Simulation summary

the second transition state in the aqueous cleavage of the Al-As bond of AlCl2(H2O)-AsH2 (a cluster model of AlAs) by water, 3 further explicit waters, in pure water, hydrolysis; at this point: Al-As breaks; ωB97M-V/SMD//B3LYP-D4 (remark: the vibrations don't confirm a saddle); Al-As Wiberg bond order (bond to the leaving group) 0.16; intrinsic atomic orbital charge on the central Al 1.20 e; intrinsic atomic orbital charge on the leaving As 0.17 e